Simulation summary

Crystal; Symmetry; Theory; Remark; Formation energy [eV per atom]
triclinic Co1 Li3 Mn2 O6; P1; PBE+U; -; -2.02
tetragonal Fe2 Pd3 Pt3; P4mm; LAK; doubtful: it includes the strain energy of another functional's geometry; -0.17
tetragonal O6 Pb2 Sn1 Ti1; P4/mmm; DFT (PBE); -; -1.85
cubic I6 Na2 Pd1; Fm-3m; DFT (r2SCAN); -; -0.78